Within HISS, an N dangling bond (backed by three Ga) near the interface of Si3N4 on GaN(1-100) (0.8 Å into the GaN from interface 1, Fermi level at the VBM of GaN, against H2 molecules) (remark: one site in one model; the carrier is trapped on other atoms nearby; not checked against measurements) is found to have a formation energy from the H-passivated site (charge 0) of 2.73 eV.